Computed values

| Compound | Symmetry | Functional | Result |
|---|---|---|---|
| LaYNi2 | Pmc2_1 | r2SCAN | Re ε_r at 633 nm wavelength -0.45; imaginary part of the relative permittivity at 633 nm 21 |
| Mg2Al3Sn | R-3m | r2SCAN | interband contribution to ε_2 at 3 eV 9.9; interband contribution to ε_2 at 5 eV 2.2 |